Simulation summary

Calculations on Ni₂AuSn₄ (space group R3̄m) ((112̄0) single crystal, in-plane transport perpendicular to [11̄00], fully diffuse surface scattering (p = 0)) with r2SCAN + a Boltzmann size-effect model (remark: not checked against measurements; its bulk resistivity comes from a calculation that missed its lab check) yield a ρ_film (5 nm, 295 K) of 49.7 uOhm cm, a ρ_film (10 nm, 295 K) of 35.3 uOhm cm and a ρ_film (20 nm, 295 K) of 26.9 uOhm cm.

With r2SCAN+rVV10, we obtain for a shorted metal-ferroelectric-metal structure of Pca2_1 Hf₀.₅Zr₀.₅O₂(001) with Ti-terminated TiN(111) as top and bottom electrodes (8 cation planes thick, ordered alloy, rock-salt TiN strained to fit the film, abrupt single-domain model, polarization counted from cubic fluorite, with 1/2 O added for each outermost cation at its top interface) (remark: not checked against measurements; electrons in the film probably pin an interface's barrier; such voltages were far off in lab checks, mostly with the wrong sign) a built-in voltage (ΦBn,top − ΦBn,bottom)/q at D = 0 of -0.01 V.

With PBEsol ΔSCF on HSE06 geometries, we obtain for an O atom (bonded to 2 Si at 1.63 Å with an angle of 122°; 4.3 Å from the defect's centre; 3.1 Å into the amorphous SiO2 from the interface at the Si face (0001) of 4H-SiC) at an O vacancy (charge 0; 5.4 Å into the amorphous SiO2 from the interface at the C face (000-1) of 4H-SiC) in a stack of nitrided SiO₂ layer on the basal faces of 4H-SiC (remark: atoms' shifts narrowly missed their lab check; one small model of the interface) an oxygen 1s binding energy minus its average over the interior of the amorphous SiO₂ lacking the defect of -0.83 eV, an O 1s initial-state shift with respect to the average binding energy in the interior of the amorphous SiO₂ without the defect of -0.32 eV and an O 1s binding energy shift arising from final-state effects, relative to the average line inside the amorphous SiO₂ in the absence of the defect of -0.51 eV.

Calculations on a Hf dopant on an In site next to an O interstitial in InGaZnO₄ (space group P2/m) (ordered cation arrangement, at the In site with 6 O nearest neighbours, mean distance 2.19 Å, net magnetization 1 μB in charge state 0 and 0 μB in charge state -1) with HISS + one-dimensional multiphonon theory with HSE06 coupling (remark: one charge is never the lowest (negative U); other routes probably dominate; such values missed their lab check badly, and real capture can be far faster) yield an electron capture cross section by direct multiphonon emission at room temperature for the defect in charge state 0 of 2.3e-18 cm² and a hole trapping cross-section at room temperature, direct multiphonon mechanism, trap charge -1 before capture of 4e-19 cm².

With r²SCAN, we obtain for the recoil ejection of AlH from the surface of H-modified Al(111) (10.9 H nm⁻² added to the bare surface) (collective outward surface-normal kick of AlH, 3 Al-Al and 3 Al-H substrate bonds, Al 1.58 Å below the highest atom, 0.83 nm² cell, 0 K) (remark: this method missed its lab check on differences between elements' cohesive energies) a ΔE for removal of neutral AlH to infinity (all atoms frozen) of 4.69 eV.

Calculations on gaseous AlCpH2 (name: (cyclopentadienyl)dihydridoaluminium) with binary-encounter-Bethe (BEB) theory on G0W0 levels//ωB97X-D3(BJ) (remark: not checked against measurements) yield a σ_ion (total, electron impact, 70 eV) of 15.7 Å², a σ_ion (total, electron impact, 100 eV) of 14.9 Å², a σ_ion (total, electron impact, 200 eV) of 11.5 Å², a σ_ion (total, electron impact, 500 eV) of 6.58 Å² and a σ_ion (total, electron impact, 1000 eV) of 3.95 Å².

With r2SCAN on HSE06 geometries, we obtain for a substitutional Al impurity next to a C interstitial in C (space group Fd3̄m) (charge 0, spin 1/2, about C1 symmetry, nucleus: C with 3 C at 1.33 to 1.44 Å, part of the defect and with the most spin) a N↑ − N↓ in the atom's Voronoi cell of 0.672 electrons.

Calculations on oxygen interstitial close to the amorphous HfO₂/amorphous Al₂O₃ interface (charge-dependent bonding (+2: 2 Hf + 1 O, -2: 3 Hf), 3.1 Å within a-HfO₂ from interface 1) with TASK (remark: one site in one model; the glass itself may hold the carrier; includes a wider rearrangement of the stack; the defect moves or rebonds away from this site; not converged with the cell's size; the same calculation in HSE06 missed its lab check) yield a 0/-2 CTL referenced to the VBM of amorphous HfO₂ of 0.49 eV.

Calculations on a neutral S atom on As's site in bare (001) face of GaAs with the β-type centered (4×4) reconstruction (1.28 nm² surface cell) with HSE06-D3(BJ)//r2SCAN+rVV10 (remark: r2SCAN+rVV10 missed its lab check; includes a rearrangement of the surface; may include the trapping of the dopant's carrier) yield a segregation energy from the eighth atomic layer to the second atomic layer (a fourfold site next to two anions) (negative if favourable) of -0.39 eV and a segregation energy from the eighth atomic layer to the second atomic layer (a threefold site next to one anion) (negative if favourable) of -0.93 eV.

Calculations on the reaction SiH3N(CH3)2* → N(CH3)2* + SiH3* on Si-terminated IrSi(011) (axes b < a < c) precovered with 5.1 F per nm² (surface cell area 1.57 nm²) with harmonic transition-state theory on rev-vdW-DF2 (remark: this method missed its lab check on clean surfaces' barriers; the surface itself rearranges; any barrier to entering the layer is left out; only an estimate, as no saddle converged; may be too fast, as any rise to the separated fragments isn't counted) yield a base-10 logarithm of the reaction probability per incident gas molecule at 300 °C, if not blocked by the layer of -3.6.

Calculations on S on O's site in HfZrO4 (space group Pc) (on the O site with 2 Hf + 1 Zr neighbours at a mean 2.11 Å, net spin 1 μB at charge +3 and 0 μB at charge +2, in a metastable form at charge +3) with HISS (remark: one charge is never the lowest (negative U); the host also self-traps holes; such values missed their lab check) yield a vertical excitation energy from the VBM to the defect level, initial charge state +3 of 2.35 eV.

With r2SCAN on r2SCAN+rVV10 geometries, we obtain for a free-standing (001) film of 4 cation layers cut from α-PbO2-type (Pbcn) SnO2 (indexed on a 4.7 × 5.7 × 5.2 Å cell, bare) (remark: not checked against measurements; it may have no barrier to the lower form; only metastable) a magnitude of the vacuum-level offset between the two faces of 0.00 eV.

Calculations on Mo on the Sc site at the Σ11 (113)[11̄0] symmetric tilt grain boundary in L1_2 Al₃Sc (solute swapped for a Sc atom 2.6 Å from the plane of the boundary, one per 1.11 nm² of boundary area) with r²SCAN (remark: not checked against measurements) yield an E_seg relative to a substitutional site in bulk Al₃Sc (negative if bound) of -0.36 eV.

Calculations on interstitial Na in InAlP2 (space group P-4m2) with r²SCAN yield a sodium Bader net charge at a total defect charge of +1 of 0.79 e.

Calculations on the reaction Mo(CH2CHCH2)Cp(CO)2* + O* → MoCp(CO)2* + CH2CH(CH2)O* on Mo(110) precovered with 9.1 O per nm² (surface cell area 1.75 nm²) with optB88-vdW//rev-vdW-DF2 (remark: the same calculation in rev-vdW-DF2 missed its lab check on clean surfaces' barriers; the barrier may be too high, as the path starts above the reactants' lowest state; the layer rearranges into a higher form than its reference, and a lower one may exist; the barrier may be too low, as DFT didn't follow the whole path; DFT didn't follow the whole path) yield an activation energy relative to the separately adsorbed reactants of 1.86 eV.

With a mean-field microkinetic model on optB88-vdW//rev-vdW-DF2 (worse than guessing on published processes), we obtain for thermal ALD of ruthenium films on the Ru(101̄1) substrate by sequential exposures to [Ru(acac)3] and O₃ (doses: 10 Pa for 2 s then 100 Pa for 10 s, with 5 s purges, acac: acetylacetonate) (remark: this model missed its lab check; the precursor already loosens a ligand as it lands; the model has no sink for the precursor's carbon, so any that stays limits growth; no sign that the precursor is stable; saturation is unsure, as dense layers rebuild the surface) an upper temperature limit of the ALD window (scanned from 50 to 400 °C) of 400 °C.

With ωB97X-D3(BJ), we obtain for the gas-phase insertion SiHCl3 + GeH2 → GeH2ClSiHCl2 a Hirshfeld (stockholder) charge of silicon in the product of 0.27 e and a Hirshfeld (stockholder) charge of germanium in the product of 0.25 e.

With ωB97M-V//ωB97X-D3(BJ), we obtain for the gas-phase dissociative electron attachment e⁻ + NbF5(OMe2) → NbF4(OMe2) + F⁻ (remark: not checked against measurements) a thermodynamic energy threshold E_thr at 0 K of 2.00 eV.

With r²SCAN, we obtain for hydrogen interstitial defect in a-In-Zn-O, In/Zn = 2/1 (q = +1, O–H group with O–In = 2.08, 2.10 Å and H···O = 1.69 Å to the next O) (remark: a learned potential made the glass; this method's wavenumbers just missed their lab check) a harmonic O–H bond-stretching wavenumber of 3067 cm⁻¹, an O-H bond length of 0.997 Å and a Bader charge on H of 0.63 e.

Calculations on the fourth intermediate in the aqueous cleavage of the Si-O bond of SiF3-OSiH3 (a cluster model of SiO2) by F⁻ (6 further explicit waters, etchant at 1 mol/L, associative path; at this point: adduct) with ωB97M-V/SMD//B3LYP-D4 yield a WBI of the Si–O bond to the leaving group of 0.37, an IAO charge on the central Si atom of 1.97 e and an IAO-derived partial atomic charge on the O being displaced of -0.85 e.

Calculations on the band of the less bonded N-H stretch of hydrogen-bonded NH2 bonded to Hf and Si (one mode per cell) at the reacting site before the step N-HfCl3* + N2H4 → N-HfCl2(NHNH2)* + HCl (earlier: HfCl4 binds at N-H and loses Cl as HCl) on β-Si3N4(0001) with 6.0 NH2 and 6.0 NH per nm² (1.5 nm² cell) with GGA-PBEsol (remark: not checked against measurements; rough, from few k-points) yield a total in-plane IR intensity per cell (both components added) of 33 km/mol.

With RPBE on r2SCAN geometries, we obtain for Nb migration by the vacancy mechanism in Ni2Al3 (space group P-3m1) (on Al's site, paired with a vacancy of Al) (remark: not checked against measurements; a structure wasn't relaxed in its final electronic state; an upper bound; activation energies built on it missed their lab check) an in-plane migration barrier, (001) plane of 0.75 eV, an upper-bound activation energy for migration in three dimensions of 1.07 eV and an energy of the highest solute–vacancy exchange transition state above the lowest-energy solute–vacancy pair of 0.72 eV.

With r²SCAN, we obtain for an O atom (bonded to 2 In and 2 Zn; 2.96 Å from the defect) at an O vacancy holding one H (charge -1; as H on metal; the missing O was bonded to 2 In and 2 Zn; nearest metals Zn at 1.9 Å, In at 2.1 Å, In at 2.3 Å, Zn at 2.7 Å and Zn at 3.2 Å) in amorphous InZnO_x (In/Zn = 1/2) (remark: not checked against measurements; a learned potential made the glass; it may ionize in a larger cell; metals trap two of the electrons, and in HSE06 such forms are almost never as stable as charge +1; without the cell's charged background, about 0.2 eV higher per unit of positive charge; with the core hole its sign may differ) a ΔEB(O 1s, initial state) with respect to the pristine-film O average of 0.24 eV and an initial-state oxygen 1s core-electron binding energy minus that of the same atom without the defect of 0.09 eV.

Calculations on gaseous SeCl(NHtBu) (name: (tert-butylamido)chloroselenium) with ωB97X-D3(BJ) yield a Hirshfeld atomic charge of Se of 0.15 e, a Hirshfeld atomic charge of Cl of -0.18 e and a Hirshfeld charge on the t-butylamido ligand of 0.02 e.